DFT results

optPBE-vdW predicts that InGaSe₂Te (space group Cm) (under biaxial strain of -0.75% in the (001) plane) (remark: without LO-TO splitting) has a top optical phonon of 274 cm-1. r2SCAN+D3(BJ) gives mercury(II) oxide (HgO) (space group P3₂21) (under biaxial strain of +3% in the (112̄0) plane) (remark: without LO-TO splitting) a top optical phonon of 608 cm-1. r²SCAN gives SnGe₅Se₅Te (space group P3m1) (at a pressure of 1 GPa) (remark: without LO-TO splitting) a top optical phonon of 206 cm-1. r²SCAN predicts that NaSbSe₂ (space group R3̄m) (remark: without LO-TO splitting) has a top optical phonon of 193 cm-1.